r2SCAN predicts that Ba2CaB2Se6 (C2/m) has a ΔEf of -1.4 eV atom⁻¹.

r2SCAN gives Si2N2O (Cmc21) (+3.6% shear strain between [100] and [001]) a computed band-gap energy of 5.6 eV.

r2SCAN+D3(BJ) predicts that C10H12N2 (Cc) (at 1 GPa) has a lowest optical phonon frequency at Γ (imaginary shown as negative) of 23.77 cm⁻¹.

r2SCAN+rVV10 gives TaSn2PtS8 (P2/m) (-1% biaxial strain in the (001) plane) an average volume per atom of 21 Å³ per atom.

MACE-MPA-0 (machine-learned potential) predicts that Co7Sn (Fm-3m) (+2.4% uniaxial strain along [110]) has an average volume per atom of 12 Å³ per atom.

r2SCAN+D3(BJ) predicts that C2Cl16Si6 (P-1) has a computed min. direct gap of 5.069 eV.

HSE06 predicts that TaPd9Ga2 (P4/mmm) has a computed band-gap energy of 0.0 eV.

HSE06 gives PuB12 (Fm-3m) an average volume per atom of 8 Å³ per atom.